Computed values

* Hf₂N₂NbTi (Amm2): r2SCAN+D3(BJ) average DOS within approximately ±0.2 eV of the Fermi level 0.400 states/eV per atom
* CrAu5 (Cmmm), on the lattice of WAu5: r2SCAN meta-GGA average DOS within approximately ±0.2 eV of the Fermi level 0.314 states/eV per atom, spin polarization ratio near the Fermi energy 2.74 %, largest local spin magnetic moment μ_spin 3.928 μB
* ordered Ta₀.₅Nb₂.₅Ru (I4/mmm): LDA (VWN) average DOS within approximately ±0.2 eV of the Fermi level 0.641 states/eV per atom
* Nb₂TaTiW₄ (C2/m): HSE06 hybrid DFT average DOS within approximately ±0.2 eV of the Fermi level 0.824 states/eV per atom
* BaLiSi (P6₃/mmc): BLYP average DOS within approximately ±0.2 eV of the Fermi level 1.557 states/eV per atom
* Au₂CuIn₄ (R3̄m): AM05 average DOS within approximately ±0.2 eV of the Fermi level 0.388 states/eV per atom
* HfN₃NbTi (I4mm): WC average DOS within approximately ±0.2 eV of the Fermi level 0.359 states/eV per atom
* CrIr₃Ni₃V (P6̄m2): optB88-vdW average DOS within approximately ±0.2 eV of the Fermi level 0.972 states/eV per atom, spin polarization ratio near the Fermi energy 25.61 %, largest local spin magnetic moment μ_spin 1.389 μB
* Ga₄N₃P (R3m): DFT (PBEsol) average DOS within approximately ±0.2 eV of the Fermi level 0.059 states/eV per atom
* Pd₃S₅Se (R3): MS2 average DOS within approximately ±0.2 eV of the Fermi level 0.249 states/eV per atom
* Mn₃Pd₂ (P4/mmm): DFT (PBEsol) (remark: not the ground state; doubtful) average DOS within approximately ±0.2 eV of the Fermi level 0.749 states/eV per atom, spin polarization ratio near the Fermi energy 1.87 %, G_VRH 57.76 GPa, E_VRH 153.3 GPa, c11 226.6 GPa, c12 63.36 GPa
* MgZrAuAg (F-43m): r2SCAN meta-GGA average DOS within approximately ±0.2 eV of the Fermi level 0.429 states/eV per atom, ⟨vF⟩ 5.288 10⁵ m/s
* Hf₂S₃SnTe₃ (P3m1): r2SCAN+rVV10 average DOS within approximately ±0.2 eV of the Fermi level 0.206 states/eV per atom
* AuAgIn2O4 (P-6m2), at 4 GPa: r2SCAN+SOC average DOS within approximately ±0.2 eV of the Fermi level 0.102 states/eV per atom
* cubic perovskite strontium ferrate(IV), +4.5% strain applied along the [001] axis: r2SCAN+rVV10 average DOS within approximately ±0.2 eV of the Fermi level 0.161 states/eV per atom, spin polarization ratio near the Fermi energy 21.67 %, largest local spin magnetic moment μ_spin 3.380 μB, total energy per atom referenced to zero strain 12.66 meV atom⁻¹, axial stress under uniaxial loading (tensile positive) 8.194 GPa; vs experiment: unstrained SrFeO3 (cubic perovskite, Pm-3m): ordered moment = 2.7 μB (for Fe, spiral order, near-stoichiometric oxygen)
* AlBaSnZn₂ (I4mm): optPBE-vdW average DOS within approximately ±0.2 eV of the Fermi level 0.369 states/eV per atom
* AlB2-type titanium diboride (P6/mmm), -1.5% strain applied along the [112̄0] axis: DFT (PBEsol) average DOS within approximately ±0.2 eV of the Fermi level 0.130 states/eV per atom, total energy per atom referenced to zero strain 3.929 meV atom⁻¹, axial stress under uniaxial loading (tensile positive) -10.10 GPa
* AsC₂GaTi₄ (P6̄m2): DFT-LDA average DOS within approximately ±0.2 eV of the Fermi level 0.579 states/eV per atom
* Ni₆SnTa (P4/mmm): r2SCAN meta-GGA average DOS within approximately ±0.2 eV of the Fermi level 0.550 states/eV per atom
* Be2Pb2P3Sb (C2), on the lattice of Be2Sn2P3Sb: DFT (PBEsol) average DOS within approximately ±0.2 eV of the Fermi level 0.086 states/eV per atom
* TiIr2In (P4/mmm): HSE06 hybrid DFT average DOS within approximately ±0.2 eV of the Fermi level 0.297 states/eV per atom, ⟨vF⟩ 6.206 10⁵ m/s
* BiTi₂ (I4/mmm): DFT-LDA average DOS within approximately ±0.2 eV of the Fermi level 1.249 states/eV per atom
* GeHf₄InN₂ (P6̄m2), in the unit cell of Hf₄InSnN₂: PBEsol+SOC average DOS within approximately ±0.2 eV of the Fermi level 0.374 states/eV per atom
* Ga₃IrY₂ (Cm): HSE06 hybrid DFT average DOS within approximately ±0.2 eV of the Fermi level 0.454 states/eV per atom